Calculations on Hf<sub>6</sub>TaIn<sub>3</sub>C<sub>6</sub>Bi<sub>2</sub> (P-3m1) (face: (0 1 7)) with r2SCAN+rVV10 yield a share of the equilibrium shape on {017} of 28 %.